First-principles data

formula & symmetry & system & functional & remark & Voronoi spin population of the atom [electrons] \\
\hline
4H-silicon carbide & P6$_3$mc & vanadium replacing silicon complexed with phosphorus replacing carbon, 4H polytype, charge +1, spin 1/2, on the quasi-cubic site of C and the quasi-cubic site of Si, about Cs symmetry, nucleus: P with 3 Si at 2.17 Å and 1 V at 2.31 Å, part of the defect, 2.31 Å from the atom with the most spin & r2SCAN on HSE06 geometries & - & 0.002 \\
ferroelectric orthorhombic hafnia & - & yttrium replacing hafnium complexed with strontium replacing hafnium (YHf–SrHf), charge 0, spin 1/2, about C1 symmetry, nucleus: Hf with 7 O at 2.02 to 2.25 Å, 4.39 Å from the atom with the most spin & PBEsol on HSE06 geometries & a lower, rearranged state exists; the electron may be partly the host's own & 0.002 \\